Relaxed structures from a DFT study of the reaction In-O-H* + SiCl4 → In-O-SiCl3* + HCl (next cycle's ligand exchange; following O-H* + InMe3 → O-InMe2* + CH4 and then O-InMe2* + H2O → O-InMe(OH)* + CH4 and then O-InMe(OH)* + H2O → O-In(OH)2* + CH4; the grafted In is bonded to one O and one OH of the surface) on α-cristobalite SiO2(101) with 4.9 single silanols per nm²

They can include metastable forms, forms that only their symmetry keeps from distorting, and reference structures, such as a clean host or a free molecule. Many lattices were held, and may come from another functional. Learned potentials proposed many of the starting structures, and made any amorphous part.

A slab (4 Cl, 17 H, 1 In, 66 O and 33 Si atoms), relaxed in r2SCAN+rVV10 with the first 40 atoms held:
121
Lattice="12.8567 0 0 -2.0524 12.6918 0 0 0 27.5" pbc="T T F"
H 7.08 2.814 6
H 3.353 5.987 6
H -0.375 9.16 6
H 8.755 12.333 6
H 1.73 0.184 6.474
H 10.859 3.357 6.474
H 7.132 6.53 6.474
H 3.405 9.703 6.474
O 5.86 1.102 7.332
O 2.133 4.275 7.332
O 11.262 7.448 7.332
O 7.535 10.621 7.332
Si 6.589 2.542 7.355
Si 2.862 5.715 7.355
Si -0.866 8.888 7.355
Si 8.264 12.061 7.355
Si 2.254 0.294 7.843
O 9.266 0.518 7.774
Si 11.383 3.467 7.843
O 5.539 3.691 7.774
Si 7.656 6.64 7.843
O 1.812 6.864 7.774
Si 3.929 9.813 7.843
O 10.942 10.037 7.774
O 0 2.816 7.898
O 9.129 5.989 7.898
O 5.402 9.162 7.898
O 1.675 12.335 7.898
Si 5.232 0.017 8.345
O 2.383 1.84 8.29
Si 1.505 3.19 8.345
O 11.512 5.013 8.29
Si 10.634 6.363 8.345
O 7.785 8.186 8.29
Si 6.907 9.536 8.345
O 4.058 11.358 8.29
O 7.806 2.577 8.414
O 4.078 5.75 8.414
O 0.351 8.923 8.414
O 9.48 12.096 8.414
Si 9.111 1.722 8.846
Si 10.776 11.237 8.846
O 10.408 2.68 8.867
Si 5.377 4.894 8.859
O 6.683 5.845 8.866
Si 1.647 8.063 8.852
O 2.954 9.017 8.868
O -0.774 12.189 8.867
O 5.254 0.641 9.842
O 1.55 3.836 9.82
O 10.646 7.012 9.824
O 6.948 10.142 9.84
O 8.953 1.124 10.341
O 1.427 7.467 10.337
O 10.52 10.655 10.325
O 5.181 4.345 10.368
O 0.139 2.133 11.22
O 9.226 5.339 11.248
O 1.771 11.624 11.21
Si 4.579 0.356 11.282
Si 0.907 3.56 11.268
Si 10.006 6.758 11.282
O 5.52 8.448 11.276
Si 6.314 9.854 11.289
O -0.132 4.746 11.617
O 5.285 11.071 11.617
O 3.591 1.557 11.693
O 8.989 7.954 11.659
Si 11.089 10.833 11.829
Si 9.471 1.356 11.857
Si 5.676 4.519 11.904
Si 1.933 7.653 11.862
O -0.318 10.141 11.923
O 3.402 7.015 12.05
O 10.934 0.742 12.131
O 7.158 3.904 12.089
O 9.546 2.917 12.232
O -1.592 12.394 12.208
O 2.076 9.214 12.251
Si 1.188 10.575 12.323
O 5.761 0.331 12.418
Si 12.499 1.083 12.356
O 2.069 3.577 12.389
Si 8.698 4.288 12.367
O 5.774 6.067 12.36
O 11.185 6.751 12.386
Si 4.918 7.44 12.41
O 7.454 9.909 12.432
Si 5.099 12.26 12.674
O 8.407 0.554 12.793
Si 3.37 2.712 12.821
Si -0.366 5.876 12.755
O 0.909 6.87 12.843
Si 8.81 9.088 12.811
O 10.059 10.108 12.837
O 4.668 3.683 12.856
O -0.11 1.744 13.826
O 5.114 8.156 13.845
O 1.275 11.234 13.769
O 8.871 4.921 13.854
H 0.804 1.71 14.154
H 9.777 5.083 14.154
O -0.715 5.164 14.178
O 4.844 11.574 14.181
O 2.985 2.102 14.261
H -0.361 4.279 14.327
O 8.701 8.46 14.294
H 8.038 7.778 14.44
H 4.41 8.513 14.429
H 5.408 10.824 14.425
H 3.561 1.514 14.808
Cl 6.807 2.586 15.094
In 2.792 11.333 15.069
Cl 10.036 1.885 15.54
O 3.54 9.535 15.613
O 4.402 0.42 15.874
H 2.942 8.998 16.143
H 5.115 0.808 16.391
Si 8.243 2.106 16.427
Cl 7.71 0.342 17.307
Cl 8.351 3.529 17.854

A slab (4 Cl, 17 H, 1 In, 66 O and 33 Si atoms), relaxed in r2SCAN+rVV10 with the first 40 atoms held:
121
Lattice="12.8567 0 0 -2.0524 12.6918 0 0 0 27.5" pbc="T T F"
H 7.08 2.814 6
H 3.353 5.987 6
H -0.375 9.16 6
H 8.755 12.333 6
H 1.73 0.184 6.474
H 10.859 3.357 6.474
H 7.132 6.53 6.474
H 3.405 9.703 6.474
O 5.86 1.102 7.332
O 2.133 4.275 7.332
O 11.262 7.448 7.332
O 7.535 10.621 7.332
Si 6.589 2.542 7.355
Si 2.862 5.715 7.355
Si -0.866 8.888 7.355
Si 8.264 12.061 7.355
Si 2.254 0.294 7.843
O 9.266 0.518 7.774
Si 11.383 3.467 7.843
O 5.539 3.691 7.774
Si 7.656 6.64 7.843
O 1.812 6.864 7.774
Si 3.929 9.813 7.843
O 10.942 10.037 7.774
O 0 2.816 7.898
O 9.129 5.989 7.898
O 5.402 9.162 7.898
O 1.675 12.335 7.898
Si 5.232 0.017 8.345
O 2.383 1.84 8.29
Si 1.505 3.19 8.345
O 11.512 5.013 8.29
Si 10.634 6.363 8.345
O 7.785 8.186 8.29
Si 6.907 9.536 8.345
O 4.058 11.358 8.29
O 7.806 2.577 8.414
O 4.078 5.75 8.414
O 0.351 8.923 8.414
O 9.48 12.096 8.414
Si 1.646 8.064 8.849
Si 10.779 11.238 8.849
Si 9.108 1.721 8.852
O 10.41 2.675 8.868
Si 5.378 4.897 8.858
O 6.685 5.845 8.865
O 2.954 9.016 8.868
O -0.774 12.193 8.866
O 5.245 0.621 9.85
O 1.541 3.829 9.824
O 10.637 6.998 9.829
O 6.991 10.156 9.828
O 1.406 7.474 10.334
O 10.558 10.661 10.337
O 8.922 1.149 10.356
O 5.176 4.374 10.375
O 0.072 2.155 11.213
O 5.505 8.459 11.19
Si 6.306 9.862 11.248
Si 4.563 0.368 11.292
Si 0.862 3.569 11.259
O 9.222 5.324 11.274
Si 9.991 6.753 11.285
O 1.697 11.666 11.26
O 5.274 11.086 11.523
O -0.154 4.776 11.593
O 8.97 7.954 11.642
O 3.613 1.613 11.666
Si 9.406 1.349 11.89
Si 5.65 4.574 11.915
Si 1.909 7.672 11.857
Si 11.059 10.862 11.863
O 3.383 7.039 12.033
O 10.878 0.747 12.142
O 7.117 3.94 12.125
O -0.349 10.189 12.064
O 2.043 9.233 12.248
O -1.641 12.43 12.231
O 9.474 2.903 12.306
O 5.738 0.305 12.428
Si 12.434 1.112 12.36
O 2.008 3.568 12.398
Si 8.662 4.299 12.405
O 5.756 6.126 12.367
O 11.171 6.772 12.39
Si 4.897 7.499 12.358
O 7.403 9.881 12.433
Si 1.178 10.605 12.392
Si 5.061 12.203 12.654
O 8.355 0.512 12.813
Si 3.352 2.759 12.788
Si -0.383 5.889 12.751
O 0.894 6.886 12.847
Si 8.776 9.079 12.802
O 9.991 10.139 12.829
O 4.606 3.773 12.853
O 5.038 8.354 13.73
O -0.184 1.801 13.82
O 1.383 11.23 13.849
O 8.82 4.971 13.874
H 5.263 10.438 14.04
O 4.823 11.316 14.068
H 0.724 1.756 14.154
O 3.006 2.104 14.231
H 9.714 5.039 14.236
O -0.717 5.157 14.164
H -0.405 4.251 14.278
O 8.695 8.424 14.274
H 8.212 7.598 14.378
H 4.306 8.399 14.407
H 3.674 1.548 14.659
In 2.911 10.986 15.144
H 2.354 8.513 15.334
Cl 6.436 1.926 15.429
O 3.177 9 15.465
O 4.391 0.206 16
H 3.513 0.241 16.409
Si 5.67 0.971 17.096
Cl 4.31 11.572 17.283
Cl 4.094 1.804 18.169
Cl 7.151 1.573 18.455

A slab (4 Cl, 17 H, 1 In, 66 O and 33 Si atoms), relaxed in r2SCAN+rVV10 with the first 40 atoms held:
121
Lattice="12.8567 0 0 -2.0524 12.6918 0 0 0 27.5" pbc="T T F"
H 7.08 2.814 6
H 3.353 5.987 6
H -0.375 9.16 6
H 8.755 12.333 6
H 1.73 0.184 6.474
H 10.859 3.357 6.474
H 7.132 6.53 6.474
H 3.405 9.703 6.474
O 5.86 1.102 7.332
O 2.133 4.275 7.332
O 11.262 7.448 7.332
O 7.535 10.621 7.332
Si 6.589 2.542 7.355
Si 2.862 5.715 7.355
Si -0.866 8.888 7.355
Si 8.264 12.061 7.355
Si 2.254 0.294 7.843
O 9.266 0.518 7.774
Si 11.383 3.467 7.843
O 5.539 3.691 7.774
Si 7.656 6.64 7.843
O 1.812 6.864 7.774
Si 3.929 9.813 7.843
O 10.942 10.037 7.774
O 0 2.816 7.898
O 9.129 5.989 7.898
O 5.402 9.162 7.898
O 1.675 12.335 7.898
Si 5.232 0.017 8.345
O 2.383 1.84 8.29
Si 1.505 3.19 8.345
O 11.512 5.013 8.29
Si 10.634 6.363 8.345
O 7.785 8.186 8.29
Si 6.907 9.536 8.345
O 4.058 11.358 8.29
O 7.806 2.577 8.414
O 4.078 5.75 8.414
O 0.351 8.923 8.414
O 9.48 12.096 8.414
Si 1.646 8.064 8.849
Si 10.778 11.238 8.849
Si 9.108 1.72 8.853
O 10.409 2.675 8.867
Si 5.378 4.897 8.859
O 6.684 5.845 8.865
O 2.954 9.016 8.868
O -0.774 12.192 8.865
O 5.248 0.623 9.849
O 1.538 3.829 9.825
O 10.638 7 9.828
O 6.992 10.157 9.826
O 1.407 7.474 10.333
O 10.555 10.658 10.335
O 8.923 1.146 10.356
O 5.179 4.375 10.377
O 0.075 2.156 11.219
O 5.513 8.458 11.189
Si 6.31 9.863 11.247
Si 4.567 0.368 11.291
Si 0.865 3.57 11.263
O 9.231 5.322 11.273
Si 9.994 6.753 11.286
O 1.7 11.668 11.254
O 5.275 11.083 11.523
O -0.149 4.777 11.604
O 8.969 7.95 11.644
O 3.618 1.614 11.665
Si 9.41 1.345 11.89
Si 5.656 4.574 11.917
Si 1.915 7.674 11.853
Si 11.061 10.859 11.86
O 3.388 7.04 12.027
O 10.882 0.743 12.14
O 7.123 3.942 12.125
O -0.346 10.184 12.051
O 2.05 9.235 12.241
O -1.637 12.426 12.227
O 9.477 2.899 12.304
O 5.741 0.303 12.428
Si 12.439 1.108 12.363
O 2.016 3.569 12.398
Si 8.669 4.297 12.404
O 5.76 6.126 12.368
O 11.176 6.777 12.388
Si 4.902 7.499 12.356
O 7.408 9.884 12.43
Si 1.179 10.604 12.383
Si 5.063 12.199 12.656
O 8.359 0.506 12.814
Si 3.358 2.758 12.789
Si -0.378 5.897 12.755
O 0.901 6.892 12.847
Si 8.777 9.078 12.803
O 9.997 10.134 12.828
O 4.613 3.771 12.855
O 5.036 8.355 13.728
O -0.178 1.788 13.825
O 1.376 11.228 13.842
O 8.831 4.969 13.873
H 5.255 10.426 14.033
O 4.82 11.307 14.066
H 0.727 1.739 14.165
O 3.011 2.101 14.231
H 9.727 5.053 14.226
O -0.714 5.18 14.175
H -0.383 4.285 14.314
O 8.69 8.428 14.276
H 8.213 7.599 14.384
H 4.298 8.394 14.401
H 3.676 1.543 14.659
In 2.904 10.969 15.135
H 2.328 8.497 15.274
O 3.149 8.976 15.438
Cl 6.435 1.897 15.468
O 4.382 0.178 16.007
H 3.504 0.204 16.415
Si 5.657 0.926 17.119
Cl 4.291 11.523 17.286
Cl 4.075 1.745 18.197
Cl 7.129 1.509 18.495

A slab (4 Cl, 17 H, 1 In, 66 O and 33 Si atoms), relaxed in r2SCAN+rVV10 with the first 40 atoms held:
121
Lattice="12.8567 0 0 -2.0524 12.6918 0 0 0 27.5" pbc="T T F"
H 7.08 2.814 6
H 3.353 5.987 6
H -0.375 9.16 6
H 8.755 12.333 6
H 1.73 0.184 6.474
H 10.859 3.357 6.474
H 7.132 6.53 6.474
H 3.405 9.703 6.474
O 5.86 1.102 7.332
O 2.133 4.275 7.332
O 11.262 7.448 7.332
O 7.535 10.621 7.332
Si 6.589 2.542 7.355
Si 2.862 5.715 7.355
Si -0.866 8.888 7.355
Si 8.264 12.061 7.355
Si 2.254 0.294 7.843
O 9.266 0.518 7.774
Si 11.383 3.467 7.843
O 5.539 3.691 7.774
Si 7.656 6.64 7.843
O 1.812 6.864 7.774
Si 3.929 9.813 7.843
O 10.942 10.037 7.774
O 0 2.816 7.898
O 9.129 5.989 7.898
O 5.402 9.162 7.898
O 1.675 12.335 7.898
Si 5.232 0.017 8.345
O 2.383 1.84 8.29
Si 1.505 3.19 8.345
O 11.512 5.013 8.29
Si 10.634 6.363 8.345
O 7.785 8.186 8.29
Si 6.907 9.536 8.345
O 4.058 11.358 8.29
O 7.806 2.577 8.414
O 4.078 5.75 8.414
O 0.351 8.923 8.414
O 9.48 12.096 8.414
Si 9.107 1.72 8.847
Si 1.65 8.064 8.848
O 10.41 2.674 8.868
Si 5.378 4.892 8.854
O 6.682 5.846 8.866
O 2.953 9.02 8.866
Si 10.781 11.236 8.853
O -0.778 12.2 8.866
O 5.251 0.667 9.823
O 1.531 3.835 9.825
O 10.64 7.015 9.823
O 6.922 10.182 9.823
O 8.928 1.13 10.343
O 5.19 4.302 10.348
O 1.448 7.459 10.331
O 10.606 10.65 10.347
Si 4.596 0.42 11.274
O 0.115 2.223 11.323
Si 0.903 3.638 11.289
O 9.273 5.374 11.325
Si 10.021 6.809 11.299
O 5.54 8.511 11.295
Si 6.303 9.93 11.29
O 1.76 11.707 11.265
O 3.599 1.642 11.633
O -0.094 4.852 11.637
O 5.268 11.14 11.628
O 9.004 8.01 11.656
Si 2.004 7.694 11.834
Si 9.462 1.361 11.852
Si 5.737 4.521 11.86
Si -1.719 10.851 11.866
O 7.202 3.87 12.042
O 3.46 7.032 12.024
O 10.92 0.705 12.082
O -0.255 10.22 12.081
O 9.597 2.92 12.217
O 5.859 6.08 12.227
O 2.146 9.262 12.169
O -1.594 12.431 12.216
O 5.791 0.449 12.374
Si 12.463 1.095 12.356
O 2.09 3.657 12.391
Si 8.725 4.279 12.388
O 11.227 6.862 12.377
Si 4.99 7.437 12.395
O 7.487 10.014 12.382
Si 1.287 10.623 12.395
Si 3.413 2.8 12.745
Si 5.081 12.321 12.702
O 8.416 0.592 12.835
Si -0.325 5.999 12.765
Si 8.798 9.151 12.801
O 4.713 3.736 12.851
O 0.971 6.967 12.857
O 10.089 10.126 12.855
O -0.125 1.745 13.842
O 8.813 4.836 13.902
O 5.193 8.031 13.871
O 1.54 11.223 13.852
O 3.124 2.121 14.22
H 9.673 5.115 14.241
O -0.682 5.326 14.202
O 4.789 11.654 14.193
O 8.596 8.527 14.275
H 2.174 1.989 14.369
H 4.383 8.286 14.418
H -0.168 4.564 14.483
H 7.718 8.181 14.48
H 12.46 1.213 14.597
H 2.301 8.403 14.767
H 5.46 11.688 14.891
H 3.792 0.981 15.211
O 3.083 8.796 15.171
In 2.937 10.835 15.276
O 4.059 0.35 15.94
Cl 1.306 1.149 16.866
Si 3.069 0.186 17.212
Cl 4.301 11.227 17.172
Cl 0.646 10.877 17.371
Cl 3.854 0.884 18.92

A slab (4 Cl, 17 H, 1 In, 66 O and 33 Si atoms), relaxed in r2SCAN+rVV10 with the first 40 atoms held:
121
Lattice="12.8567 0 0 -2.0524 12.6918 0 0 0 27.5" pbc="T T F"
H 7.08 2.814 6
H 3.353 5.987 6
H -0.375 9.16 6
H 8.755 12.333 6
H 1.73 0.184 6.474
H 10.859 3.357 6.474
H 7.132 6.53 6.474
H 3.405 9.703 6.474
O 5.86 1.102 7.332
O 2.133 4.275 7.332
O 11.262 7.448 7.332
O 7.535 10.621 7.332
Si 6.589 2.542 7.355
Si 2.862 5.715 7.355
Si -0.866 8.888 7.355
Si 8.264 12.061 7.355
Si 2.254 0.294 7.843
O 9.266 0.518 7.774
Si 11.383 3.467 7.843
O 5.539 3.691 7.774
Si 7.656 6.64 7.843
O 1.812 6.864 7.774
Si 3.929 9.813 7.843
O 10.942 10.037 7.774
O 0 2.816 7.898
O 9.129 5.989 7.898
O 5.402 9.162 7.898
O 1.675 12.335 7.898
Si 5.232 0.017 8.345
O 2.383 1.84 8.29
Si 1.505 3.19 8.345
O 11.512 5.013 8.29
Si 10.634 6.363 8.345
O 7.785 8.186 8.29
Si 6.907 9.536 8.345
O 4.058 11.358 8.29
O 7.806 2.577 8.414
O 4.078 5.75 8.414
O 0.351 8.923 8.414
O 9.48 12.096 8.414
Si 1.641 8.061 8.836
Si 9.109 1.721 8.852
O 10.409 2.677 8.866
Si 5.378 4.894 8.857
O 6.68 5.851 8.865
O 2.952 9.01 8.872
Si 10.787 11.238 8.857
O -0.774 12.201 8.864
O 5.24 0.642 9.831
O 1.555 3.855 9.811
O 10.65 7.014 9.822
O 6.905 10.157 9.843
O 1.347 7.421 10.288
O 8.947 1.142 10.356
O 5.198 4.339 10.364
O 10.656 10.657 10.359
O 0.146 2.155 11.204
Si 4.617 0.427 11.302
Si 0.899 3.585 11.252
O 9.231 5.373 11.28
Si 10.021 6.786 11.287
Si 6.315 9.929 11.329
O 5.509 8.528 11.358
O 1.826 11.686 11.37
O 3.601 1.632 11.636
O -0.147 4.766 11.594
O 9.022 7.997 11.654
O 5.3 11.139 11.709
O 3.409 6.913 11.831
Si 1.946 7.59 11.769
Si 9.484 1.383 11.868
Si 5.697 4.534 11.896
Si -1.68 10.872 11.885
O 10.95 0.76 12.104
O 7.171 3.912 12.1
O 2.146 9.151 12.123
O -0.218 10.237 12.148
O 9.577 2.949 12.23
O -1.561 12.445 12.238
O 5.8 6.096 12.318
Si 4.866 7.415 12.337
O 5.838 0.511 12.367
Si 12.503 1.12 12.354
O 2.055 3.626 12.38
Si 8.708 4.305 12.386
O 11.215 6.789 12.38
O 7.502 9.958 12.421
Si 1.35 10.543 12.427
Si -0.356 5.887 12.744
Si 5.098 12.358 12.747
Si 3.371 2.771 12.774
O 0.949 6.861 12.826
Si 8.85 9.132 12.808
O 10.11 10.137 12.845
O 8.452 0.603 12.851
O 4.66 3.745 12.853
O -0.133 1.815 13.812
O 4.746 8.082 13.82
O 8.85 4.926 13.877
O 1.759 10.95 13.926
H 0.767 1.759 14.169
O 2.999 2.109 14.202
H 9.743 5.067 14.218
O -0.679 5.185 14.173
H -0.359 4.285 14.309
O 8.741 8.5 14.288
O 4.723 11.784 14.252
H 4.055 7.65 14.4
H 8.104 7.796 14.446
H 3.669 1.583 14.673
H 1.803 7.554 14.723
H 5.414 11.427 14.833
In 3.013 9.822 15.04
O 2.573 7.855 15.223
H 5.582 0.124 15.273
O 4.868 0.619 15.724
Cl 4.738 10.06 16.627
Si 4.296 0.238 17.185
Cl 1.378 11.055 17.161
Cl 2.833 1.558 17.589
Cl 5.702 0.28 18.622

A slab (4 Cl, 17 H, 1 In, 66 O and 33 Si atoms), relaxed in r2SCAN+rVV10 with the first 40 atoms held:
121
Lattice="12.8567 0 0 -2.0524 12.6918 0 0 0 27.5" pbc="T T F"
H 7.08 2.814 6
H 3.353 5.987 6
H -0.375 9.16 6
H 8.755 12.333 6
H 1.73 0.184 6.474
H 10.859 3.357 6.474
H 7.132 6.53 6.474
H 3.405 9.703 6.474
O 5.86 1.102 7.332
O 2.133 4.275 7.332
O 11.262 7.448 7.332
O 7.535 10.621 7.332
Si 6.589 2.542 7.355
Si 2.862 5.715 7.355
Si -0.866 8.888 7.355
Si 8.264 12.061 7.355
Si 2.254 0.294 7.843
O 9.266 0.518 7.774
Si 11.383 3.467 7.843
O 5.539 3.691 7.774
Si 7.656 6.64 7.843
O 1.812 6.864 7.774
Si 3.929 9.813 7.843
O 10.942 10.037 7.774
O 0 2.816 7.898
O 9.129 5.989 7.898
O 5.402 9.162 7.898
O 1.675 12.335 7.898
Si 5.232 0.017 8.345
O 2.383 1.84 8.29
Si 1.505 3.19 8.345
O 11.512 5.013 8.29
Si 10.634 6.363 8.345
O 7.785 8.186 8.29
Si 6.907 9.536 8.345
O 4.058 11.358 8.29
O 7.806 2.577 8.414
O 4.078 5.75 8.414
O 0.351 8.923 8.414
O 9.48 12.096 8.414
Si 10.775 11.237 8.848
Si 9.109 1.722 8.851
O 10.41 2.677 8.866
Si 5.378 4.894 8.857
O 6.682 5.847 8.865
Si 1.648 8.064 8.854
O 2.954 9.018 8.866
O -0.774 12.188 8.866
O 5.255 0.66 9.83
O 1.539 3.822 9.827
O 10.693 7.01 9.815
O 6.916 10.136 9.849
O 1.44 7.478 10.345
O 10.514 10.657 10.328
O 8.941 1.154 10.358
O 5.187 4.34 10.363
O 0.118 2.131 11.247
O 9.224 5.324 11.184
Si 10.009 6.742 11.243
O 1.755 11.638 11.167
Si 4.563 0.371 11.259
Si 0.888 3.556 11.276
O 5.481 8.488 11.331
Si 6.309 9.876 11.321
O -0.139 4.755 11.615
O 8.982 7.943 11.557
O 3.568 1.573 11.656
O 5.313 11.108 11.684
Si 11.065 10.822 11.84
Si 9.448 1.381 11.881
Si 5.676 4.527 11.899
Si 1.922 7.675 11.878
O -0.327 10.16 11.931
O 10.903 0.749 12.146
O 7.16 3.921 12.1
O 3.386 7.035 12.102
O -1.638 12.381 12.238
O 9.55 2.942 12.269
Si 8.701 4.315 12.345
O 5.771 6.079 12.335
O 2.06 9.24 12.26
Si 1.18 10.608 12.301
O 5.734 0.355 12.397
Si 12.468 1.08 12.382
O 2.05 3.578 12.4
O 11.152 6.739 12.384
Si 4.912 7.444 12.443
O 7.474 9.879 12.439
Si 5.07 12.308 12.721
O 8.372 0.614 12.831
Si 3.367 2.722 12.792
O 4.658 3.695 12.839
Si -0.383 5.885 12.753
O 0.878 6.895 12.841
Si 8.812 9.014 12.767
O 10.053 10.049 12.832
O 1.293 11.321 13.725
O 8.901 5.043 13.792
O -0.144 1.74 13.851
O 5.103 8.093 13.918
H 8.625 7.264 14.143
H 0.756 1.668 14.204
O 3.012 2.091 14.238
H 9.798 5.015 14.157
O -0.736 5.171 14.174
O 8.662 8.23 14.171
O 4.756 11.689 14.236
H -0.342 4.309 14.352
H 4.349 8.457 14.457
H 3.628 1.53 14.736
H 5.477 11.215 14.727
H 6.331 9.064 15.024
In 2.768 11.199 15.062
O 3.425 9.348 15.496
Cl 6.698 10.028 15.832
O 4.528 0.288 16.036
H 2.898 8.891 16.159
Si 3.774 0.231 17.439
Cl 2.136 1.413 17.502
Cl 1.102 10.951 17.666
Cl 4.972 0.683 19.005

A slab (4 Cl, 17 H, 1 In, 66 O and 33 Si atoms), relaxed in r2SCAN+rVV10 with the first 40 atoms held:
121
Lattice="12.8567 0 0 -2.0524 12.6918 0 0 0 27.5" pbc="T T F"
H 7.08 2.814 6
H 3.353 5.987 6
H -0.375 9.16 6
H 8.755 12.333 6
H 1.73 0.184 6.474
H 10.859 3.357 6.474
H 7.132 6.53 6.474
H 3.405 9.703 6.474
O 5.86 1.102 7.332
O 2.133 4.275 7.332
O 11.262 7.448 7.332
O 7.535 10.621 7.332
Si 6.589 2.542 7.355
Si 2.862 5.715 7.355
Si -0.866 8.888 7.355
Si 8.264 12.061 7.355
Si 2.254 0.294 7.843
O 9.266 0.518 7.774
Si 11.383 3.467 7.843
O 5.539 3.691 7.774
Si 7.656 6.64 7.843
O 1.812 6.864 7.774
Si 3.929 9.813 7.843
O 10.942 10.037 7.774
O 0 2.816 7.898
O 9.129 5.989 7.898
O 5.402 9.162 7.898
O 1.675 12.335 7.898
Si 5.232 0.017 8.345
O 2.383 1.84 8.29
Si 1.505 3.19 8.345
O 11.512 5.013 8.29
Si 10.634 6.363 8.345
O 7.785 8.186 8.29
Si 6.907 9.536 8.345
O 4.058 11.358 8.29
O 7.806 2.577 8.414
O 4.078 5.75 8.414
O 0.351 8.923 8.414
O 9.48 12.096 8.414
Si 9.11 1.721 8.848
Si 1.646 8.064 8.849
Si 10.775 11.237 8.847
O 10.409 2.678 8.867
Si 5.378 4.896 8.86
O 6.684 5.846 8.865
O 2.955 9.015 8.868
O -0.774 12.188 8.866
O 5.254 0.63 9.848
O 1.549 3.827 9.825
O 10.646 7.005 9.827
O 6.977 10.148 9.833
O 8.94 1.136 10.348
O 1.409 7.472 10.332
O 10.518 10.657 10.327
O 5.187 4.362 10.375
O 0.12 2.126 11.218
O 5.53 8.443 11.227
O 1.746 11.63 11.221
Si 4.578 0.349 11.289
Si 0.897 3.548 11.269
O 9.232 5.322 11.253
Si 10.006 6.746 11.283
Si 6.323 9.85 11.268
O -0.136 4.741 11.614
O 5.293 11.069 11.571
O 3.606 1.564 11.694
O 8.982 7.938 11.658
Si 11.071 10.834 11.837
Si 9.448 1.351 11.871
Si 5.665 4.543 11.917
Si 1.92 7.662 11.854
O -0.336 10.143 11.942
O 3.395 7.031 12.018
O 10.913 0.738 12.132
O 7.144 3.928 12.121
O -1.613 12.394 12.222
O 9.52 2.907 12.27
O 2.058 9.219 12.253
Si 1.169 10.58 12.337
O 5.757 0.296 12.429
Si 12.476 1.083 12.362
O 2.05 3.555 12.4
Si 8.69 4.291 12.383
O 5.755 6.094 12.376
O 11.185 6.744 12.388
Si 4.904 7.472 12.377
O 7.441 9.887 12.432
Si 5.098 12.222 12.665
O 8.386 0.541 12.804
Si 3.37 2.715 12.823
Si -0.365 5.87 12.754
O 0.91 6.866 12.839
Si 8.8 9.07 12.811
O 10.037 10.103 12.836
O 4.647 3.71 12.854
O -0.14 1.757 13.826
O 5.065 8.296 13.765
O 1.266 11.23 13.788
O 8.866 4.947 13.86
O 4.869 11.444 14.135
H 0.765 1.701 14.173
H 9.771 5.079 14.176
O -0.698 5.159 14.18
H 5.317 10.582 14.216
O 3.019 2.099 14.27
H -0.363 4.264 14.317
O 8.697 8.433 14.291
H 8.118 7.673 14.415
H 4.353 8.473 14.42
H 3.643 1.54 14.79
In 2.823 11.291 15.046
Cl 2.975 5.748 15.155
Cl 6.206 5.121 15.633
O 3.462 9.464 15.63
O 4.623 0.449 15.777
H 2.801 8.938 16.093
H 5.347 0.808 16.299
Si 4.398 5.274 16.514
Cl 3.928 3.514 17.392
Cl 4.457 6.734 17.918

A slab (4 Cl, 17 H, 1 In, 66 O and 33 Si atoms), relaxed in r2SCAN+rVV10 with the first 40 atoms held:
121
Lattice="12.8567 0 0 -2.0524 12.6918 0 0 0 27.5" pbc="T T F"
H 7.08 2.814 6
H 3.353 5.987 6
H -0.375 9.16 6
H 8.755 12.333 6
H 1.73 0.184 6.474
H 10.859 3.357 6.474
H 7.132 6.53 6.474
H 3.405 9.703 6.474
O 5.86 1.102 7.332
O 2.133 4.275 7.332
O 11.262 7.448 7.332
O 7.535 10.621 7.332
Si 6.589 2.542 7.355
Si 2.862 5.715 7.355
Si -0.866 8.888 7.355
Si 8.264 12.061 7.355
Si 2.254 0.294 7.843
O 9.266 0.518 7.774
Si 11.383 3.467 7.843
O 5.539 3.691 7.774
Si 7.656 6.64 7.843
O 1.812 6.864 7.774
Si 3.929 9.813 7.843
O 10.942 10.037 7.774
O 0 2.816 7.898
O 9.129 5.989 7.898
O 5.402 9.162 7.898
O 1.675 12.335 7.898
Si 5.232 0.017 8.345
O 2.383 1.84 8.29
Si 1.505 3.19 8.345
O 11.512 5.013 8.29
Si 10.634 6.363 8.345
O 7.785 8.186 8.29
Si 6.907 9.536 8.345
O 4.058 11.358 8.29
O 7.806 2.577 8.414
O 4.078 5.75 8.414
O 0.351 8.923 8.414
O 9.48 12.096 8.414
Si 9.109 1.721 8.849
Si 10.776 11.238 8.844
O 10.409 2.677 8.866
Si 5.378 4.895 8.859
O 6.683 5.846 8.864
Si 1.647 8.064 8.852
O 2.955 9.017 8.867
O -0.774 12.189 8.867
O 5.251 0.629 9.847
O 1.547 3.824 9.827
O 10.645 7.007 9.826
O 6.966 10.15 9.833
O 8.944 1.136 10.349
O 1.423 7.477 10.339
O 10.522 10.653 10.322
O 5.182 4.357 10.37
O 0.114 2.137 11.234
O 9.232 5.321 11.249
O 5.506 8.455 11.227
O 1.738 11.648 11.246
Si 4.577 0.364 11.291
Si 0.896 3.557 11.274
Si 10.002 6.747 11.28
Si 6.305 9.857 11.267
O -0.132 4.755 11.613
O 5.285 11.081 11.577
O 3.611 1.59 11.679
O 8.971 7.935 11.652
Si 11.073 10.835 11.829
Si 9.449 1.354 11.873
Si 5.669 4.546 11.908
Si 1.923 7.672 11.866
O -0.337 10.144 11.952
O 10.912 0.737 12.139
O 7.144 3.919 12.103
O 3.393 7.034 12.053
O -1.613 12.395 12.215
O 9.524 2.911 12.269
O 2.06 9.232 12.259
O 5.759 0.321 12.424
Si 12.475 1.083 12.368
O 2.048 3.565 12.406
Si 8.686 4.29 12.379
O 5.77 6.098 12.354
O 11.178 6.752 12.388
Si 4.911 7.471 12.385
O 7.429 9.887 12.428
Si 1.166 10.589 12.355
Si 5.091 12.236 12.671
O 8.386 0.548 12.808
Si 3.376 2.731 12.818
Si -0.369 5.883 12.754
O 0.9 6.885 12.844
Si 8.79 9.073 12.797
O 10.027 10.107 12.819
O 4.647 3.733 12.857
O -0.138 1.736 13.841
O 5.104 8.254 13.787
O 1.244 11.228 13.813
O 8.847 4.948 13.855
O 4.858 11.473 14.144
H 0.769 1.679 14.181
H 9.75 5.08 14.177
O -0.707 5.166 14.177
H 5.324 10.626 14.248
O 3.04 2.097 14.261
H -0.367 4.273 14.311
O 8.704 8.454 14.287
H 8.123 7.7 14.427
H 4.391 8.524 14.414
H 3.697 1.554 14.761
In 2.792 11.302 15.089
O 3.504 9.467 15.574
Cl 11.003 10.858 15.618
O 4.74 0.522 15.701
H 5.57 0.892 16.017
H 2.832 8.917 15.99
Cl 1.516 0.917 16.924
Si -0.876 11.645 17.174
Cl 0.944 10.69 17.38
Cl 10.978 11.321 18.895
